First-principles data

a single Si adatom on Ag(100) by transition-state theory on RPBE with r2SCAN+rVV10's prefactor (remark: the same calculation in r2SCAN+rVV10 missed its lab check on barriers) → rate per path of hopping in the easiest direction (25 °C) 0.026 s⁻¹, rate per path of hopping in the easiest direction (100 °C) 19 s⁻¹, rate per path of hopping in the easiest direction (250 °C) 37000 s⁻¹, rate per path of hopping in the easiest direction (400 °C) 2.5e+06 s⁻¹
hydrogen interfacial diffusion at the coincidence-lattice interface of Ir(111) against N-terminated WC-type TaN(0001), lattices matched 16:13 by surface cells, in-plane rotation 13.9°, TaN lattice strained to fit by 2.7% and 2.7% by DFT-PBEsol (remark: the same calculation in r2SCAN missed its lab check; an idealized interface) → energy of the substitutional H above the most stable state of H there 0.00 eV, energy of the interstitial H above the most stable state of H there 0.09 eV
free-standing slab model of the (011) surface of polar orthorhombic Pmn2_1 HfO2 containing 5 cation layers, hkl in the 3.4 × 5.1 × 3.8 Å cell setting, NH-for-O substitution at 2 per 43 Å² on each face by PBEsol on r2SCAN+rVV10 geometries (remark: not checked against measurements; it may have no barrier to the lower form; sensitive to the arrangement of H; only metastable) → vacuum level at the polarization's positive face minus that at its negative face -1.96 eV
F-substituted α-Al2O3(1-102) (initially bare, 4.1 O replaced per nm², 2 F per replaced O), surface unit cell of 1.22 nm² by r2SCAN+rVV10 (remark: a rebuilt layer, which a real surface needn't reach) → mean Bader charge before the modification (lifted surface Al bonded to 3 F of the added atoms) 2.58 e, mean Bader charge after the modification (lifted surface Al bonded to 3 F of the added atoms) 2.62 e
SiCl2 on Mo3Si(110) with Si termination and an C precoverage of 8.9 per nm², 1.35 nm² surface supercell by RPBE//rev-vdW-DF2 (remark: the same calculation in rev-vdW-DF2 missed its lab check on clean surfaces; the surface itself rearranges; an adsorbed state may be short-lived; may include a further rebuilding of the surface) → adsorption energy (negative if bound) -1.06 eV, change in adsorption energy from the clean surface (positive if weaker) 0.59 eV
diamond-cubic Ge, As_Ge–Ga_Ge complex, energetically preferred configuration in each charge state by hybrid DFT (HSE06) → relaxation volume (charge 0) 1.5 Å³, slope of the formation energy with tensile biaxial strain in the (001) plane (charge 0) -9 meV/%, slope of the formation energy with tensile strain under uniaxial stress along [110] (charge 0, minimum over orientations) -5 meV/%, slope of the formation energy with tensile strain under uniaxial stress along [110] (charge 0, maximum over orientations) -4 meV/%
α-quartz SiO2 (space group P3221), As on Si's site next to Zr on Si's site, net spin 0 μB at charge +1 and 1 μB at charge 0 by HISS (remark: one charge is never the lowest (negative U); such values missed their lab check) → relaxation energy (charge +1, from the geometry of charge 0) 3.37 eV, relaxation energy (charge 0, from the geometry of charge +1) 2.95 eV
β-Si3N4(0001) terminated with 6.0 NH2 and 6.0 NH groups per nm², reaction N-SiH2(SiH3)* + NH3 → N-SiH2(NH2)* + SiH4 (co-reactant's ligand exchange; following N-H* + Si3H8 → N-SiH2(SiH3)* + SiH4; the grafted Si is bonded to one NH of the surface), 1.50 nm² surface cell by RPBE//r2SCAN+rVV10 (remark: not checked against measurements) → adsorption energy before reaction (negative if bound) 0.14 eV, reaction energy (from the separated reactants to the separated products) -0.37 eV, reaction energy (from the separated reactants to the adsorbed products, before desorption) -0.15 eV, desorption energy of the gaseous product -0.21 eV
TS of the protolysis GeClF3(g) + HF(g) → GeF4(g) + HCl(g), via the spin-singlet route by ωB97X-D3(BJ) → Ge-Cl distance (breaking bond) 2.38 Å, Ge-Cl Mayer bond order (breaking bond) 0.65, H-F distance (breaking bond) 1.15 Å, H-F Mayer bond order (breaking bond) 0.46, Ge-F distance (forming bond) 1.91 Å, Ge-F Mayer bond order (forming bond) 0.58
a-In2O3, O atom (bonded to 4 In; 3.94 Å from the defect) at an O vacancy holding one H (charge +1; as H on metal; the missing O was bonded to 4 In; nearest metals In at 2.0 Å, In at 2.4 Å, In at 2.5 Å, In at 2.6 Å and In at 3.4 Å) by HSE06 on r2SCAN geometries (remark: such values missed their lab check; a learned potential made the glass) → quadrupole coupling C_Q of ¹⁷O -1.77 MHz
diamond cubic Si (space group Fd-3m), C on Si's site next to S on Si's site, net spin 1 μB at charge +1 and 0 μB at charge 0 by DFT (r2SCAN) (remark: this method missed its lab check) → transition level above valence band (+1/0) 0.20 eV, transition level below conduction band (+1/0) 0.57 eV
Ti substituting for Co at the coincidence interface of Si-terminated CoSi2(111) with Ti(0001), minimum-energy site, one solute / 0.86 nm², 7:12 surface supercell match, θ = 10.9°, Ti strains -2.2% and -2.2% by DFT (r2SCAN) (remark: an idealized interface, with no sites tried inside the Ti; the partner has distorted; the host has moments that may be an artifact; the interface was relaxed in a higher electronic state) → shortest Ti-Si distance from the solute 2.44 Å, shortest Ti-Co distance from the solute 2.56 Å, Bader charge of the Ti solute 1.23 e, Voronoi volume of the Ti solute 11.2 Å³
tetragonal GeO2, Al_Ge–Al_Ge complex, charge 0, spin 1, about Cs symmetry, nucleus: Al with 6 O at 1.82 to 1.98 Å, part of the defect, 1.98 Å from the atom with the most spin by DD-PBE0 on HSE06 geometries → quadrupole coupling eQVzz/h of ²⁷Al 4.46 MHz, net spin on the atom (in its Voronoi cell) -0.012 electrons
the reaction Mo(cyclo[CCHCHCHCH])(Cp)* → Mo(Cp)* + cyclo[CCHCHCHCH]* on Mo/Si-terminated tetragonal MoSi2(110) by harmonic transition-state theory on r2SCAN+rVV10//rev-vdW-DF2 (remark: the same calculation in rev-vdW-DF2 missed its lab check on barriers; the saddle has no imaginary mode on a rigid slab) → log10 of the backward rate constant in s⁻¹ (300 °C, per site at unit coverages) 8.6
clean GaN(10-10) slab, Cl atom (in Cl3Si; bonded to Si; one of 2 alike) of reacted SiCl4 (split into Cl3Si (on Ga and N) and Cl (on Ga)), adsorbed at an areal density of 1.01/nm² by HSE06 ΔSCF on r2SCAN+rVV10 geometries (remark: its lab check passed, but had no case like this; other products may be lower) → core-level Cl 2p3/2 binding energy (from the vacuum level of the adsorbate-free surface, calibrated to one measured line) 204.94 eV
step WOCl4* + H* -> WOCl3* + HCl* on Si-terminated tetragonal WSi2(112) at 7.2 H per nm² precoverage, 1.24 nm² surface supercell by rev-vdW-DF2 (remark: this method missed its lab check on clean surfaces' barriers; the layer rearranges into a higher form than its reference, and a lower one may exist; the barrier may be too high, as the path starts above the reactants' lowest state; the barrier may be too low, as DFT didn't follow the whole path; DFT didn't follow the whole path; further bonds break past the saddle) → activation barrier from the separately adsorbed reactants 2.03 eV
MgAl2O4 (amorphous), reaction Mg-O + HF → Mg-F + H-O of one molecule with one Mg-O bond, bond length 2.2 Å (representative site), attacked Mg bonded to 5 O, leaving O bonded to 2 Al and 2 Mg, angles to the bond 90°, 95° and 106°, prior to molecule arrival by r2SCAN+rVV10 (remark: a learned potential made the glass) → Bader charge of the attacked Mg 1.68 e, Bader charge of the leaving O -1.67 e
a-In–Ga–Zn–O with cation ratio In:Ga:Zn = 1:4:1, Ga atom (bonded to 4 O; 3.22 Å from the defect) at an O vacancy (charge +2; the missing O was bonded to 2 Ga and 1 Zn; nearest metals Ga at 2.2 Å, Zn at 2.5 Å, Ga at 2.9 Å, Ga at 3.0 Å and Ga at 3.2 Å) by LAK on r2SCAN geometries (remark: such values missed their lab check; a learned potential made the glass; includes a lasting rearrangement of the glass) → quadrupole coupling C_Q of ⁷¹Ga -24.3 MHz
4H-SiC (space group P6_3mc), C_Si–Si_C complex, polytype: 4H, defect charge: +1, total spin: 1/2, C site: hexagonal, Si site: quasi-cubic, approx. defect point group: Cs by hybrid DFT (HSE06) → net spin on all the C atoms 0.47 electrons, net spin on all the Si atoms 0.53 electrons
N2H4(ads) → 2 NH2(ads) on Ru(0001) with 5.9 preadsorbed O atoms per nm², 1.02 nm² surface supercell by rev-vdW-DF2 (remark: this method missed its lab check on clean surfaces' barriers; any barrier to entering the layer is left out) → energy of the transition state relative to the gas-phase reactant -1.46 eV
wurtzite ZnO (space group P63mc), Te on O's site, charge +1, spin 1/2, about C1 symmetry, nucleus: Te with 4 Zn at 2.51 to 2.64 Å, part of the defect and with the most spin by r2SCAN on HSE06 geometries (remark: the isotropic part lacks core polarization; in a test radical the isotropic part was over 25% off the all-electron value) → isotropic ¹²⁵Te hyperfine coupling a 425 MHz, axial ¹²⁵Te hyperfine coupling b (A∥ = a + 2b) -670 MHz
one H2 molecule on a freestanding defect-free 1H-MoS2 single layer by r2SCAN+rVV10 (remark: r2SCAN+rVV10 missed its lab check on the few such cases measured; the gas bonds to the opening on its way, and may stay there; the molecule splits and forms again on the way) → energy relative to the free gas (at the transition state for passing through) 4.31 eV
Ru(EtCp)2 adsorbed on a free monolayer of WS2, adsorbed as the whole molecule, 0.72 per square nanometre by r2SCAN+rVV10 (remark: not checked against measurements) → adsorption energy (negative if bound) -0.67 eV
unsupported (101) nanosheet comprising 8 cationic layers of orthorhombic Pca21-Hf0.5Zr0.5O2, c-axis polarization, plane-by-plane Hf/Zr alternation, top and bottom each with 3 NH in place of O per 37 Å² cell by one-shot HSE06 on r2SCAN+rVV10 orbitals and geometries (remark: not checked against measurements; the bare film is only metastable; it may have no barrier to the lower form; sensitive to the arrangement of H; only metastable) → change in ionisation energy from the bare film (from the bulk band edge, mean of both faces) -0.84 eV
AuSn (space group P6_3/mmc), NiAs-type, uniaxial tension along [0001], other stress components relaxed by DFT (r2SCAN) → transverse strain (perpendicular to the load and to [2-1-10], at 1% tensile strain) -0.3 %, transverse strain (perpendicular to the load and to [2-1-10], at 2.5% tensile strain) -0.8 %, transverse strain (perpendicular to the load and to [2-1-10], at 5% tensile strain) -1.7 %, transverse strain (perpendicular to the load and to [2-1-10], at 6.2% tensile strain) -2.2 %, transverse strain (perpendicular to the load and to [2-1-10], at 6.6% tensile strain) -2.3 %, transverse strain (perpendicular to the load and to [2-1-10], at 7.5% tensile strain) -2.7 %
atomic Cu adsorbed on Al-terminated θ-CuAl2(001) precovered with 6.2 C2H5 per nm², 1.46 nm² cell by optB88-vdW//rev-vdW-DF2 (remark: the same calculation in rev-vdW-DF2 missed its lab check on clean surfaces; the surface itself rearranges; the layer rearranges into a lower form than its reference; an adsorbed atom has sunk below the surface) → formation energy (against Cu(s)) -0.10 eV, change in adsorption energy from the clean surface (positive if weaker) -0.47 eV
interstitial Ag in amorphous HfO2, E_F at midgap by DFT (r2SCAN) (remark: not checked against measurements; a learned potential made the glass) → most stable charge state 1 e
fluorinated h-La2O3(0001) with F, rearranged, at 6.7 adsorbed HF per nm², surface unit cell of 1.20 nm² by r2SCAN+rVV10 (remark: a rebuilt layer, which a real surface needn't reach) → number of broken back bonds in the cell 18
a-ZrF4, reaction Zr* + 4 F* + 3 SiH4(g) → Zr vacancy + ZrH3F(g) + 3 SiH3F(g) at a top Zr atom (originally bonded to 6 F), surface unit cell of 1.39 nm² by RPBE//r2SCAN+rVV10 (remark: r2SCAN+rVV10 missed its lab check on which materials etch; one site of one small amorphous model) → overall reaction energy per atom removed 5.10 eV
COOH adsorbed on N(CH3)2-precovered Mo(110) with 4.5 N(CH3)2 per nm², 1.12 nm² surface supercell by optB88-vdW//rev-vdW-DF2 (remark: the same calculation in rev-vdW-DF2 missed its lab check on clean surfaces; the layer rearranges into a higher form than its reference, and a lower one may exist) → formation energy (against H2O(g), CH4(g) and H2(g)) 0.88 eV, change in adsorption energy from the clean surface (positive if weaker) 0.37 eV
Si2CN4 (space group Aea2), B_i by DFT (r2SCAN) (remark: this charge state isn't settled) → distance from the B atom to its nearest neighbour, N (charge +3) 1.45 Å
cubic Y2O3, vanadium dopant on an Y site, charge -1, spin 3/2, on the Y site with 6 O at a mean 2.28 Å, about S6 symmetry, nucleus: Y with 6 O at 2.23 to 2.33 Å, 3.45 Å from the atom with the most spin, mean of 6 alike by DD-PBE0 on HSE06 geometries (remark: hardly checked against measurements for such a metal; the isotropic part lacks core polarization) → isotropic ⁸⁹Y hyperfine coupling a -0.73 MHz, axial ⁸⁹Y hyperfine coupling b (A∥ = a + 2b) -0.09 MHz